DFT results

With r2SCAN shifted to the HSE06 gap, we obtain for Gd$_{4}$TiO$_{4}$Se$_{4}$ (C2/m, #12) an index of refraction for b-polarized light (589 nm) of 1.98, a 589 nm refractive index for polarization 5° off the c-axis of 2.57 and an index of refraction at 589 nm approximately perpendicular to the bc-plane of 2.64.

With GW (G0W0 from r2SCAN), we obtain for BaBr$_{2}$·2H$_{2}$O (C2/c, #15) a calculated bandgap energy of 7.22 eV.

Calculations on (C$_{6}$H$_{8}$N$_{4}$)Cl$_{2}$ (C2/m, #12) with r2SCAN+rVV10 shifted to the HSE06 gap yield a 589 nm refractive index for polarization 50° off the c-axis of 1.54, a principal refractive index at 589 nm (40° from a) of 1.85 and an index of refraction for b-polarized light (589 nm) of 2.16.

With DFT (r2SCAN), we obtain for Ni$_{3}$B (trinickel boride) (Cmcm, #63) a real dielectric function ε$_{1}$(633 nm) of -8.5 and an imaginary permittivity ε″ at 633 nm of 14.

With DFT (r2SCAN), we obtain for CaY$_{2}$S$_{4}$ (Pnma, #62) an elastic constant C$_{11}$ of 108 GPa, an elastic constant C$_{12}$ of 38.6 GPa, an elastic constant C$_{13}$ of 50.1 GPa, an elastic constant C$_{22}$ of 142 GPa, an elastic constant C$_{23}$ of 31.8 GPa and an elastic constant C$_{33}$ of 108 GPa.

With DFT (r2SCAN), we obtain for Zr$_{4}$InGa (P4/mcc, #124) a d$_{NN}$(Ga–Ga) of 2.78 Å, a d$_{NN}$(In–In) of 2.78 Å and a closest Zr–Ga contact distance of 2.88 Å.

With DFT (r2SCAN), we obtain for the 193Ir Mössbauer spectrum of Ba2Ir2Zn3Ga (Cm) an average Mössbauer isomer shift (IS) referenced to iridium metal of 0.86 mm/s.

With DFT (r2SCAN), we obtain for VNiRhZn (P4mm, #99) a spectral position of the reflectivity minimum of 450 nm and a reflectivity at the dip wavelength of 50 %.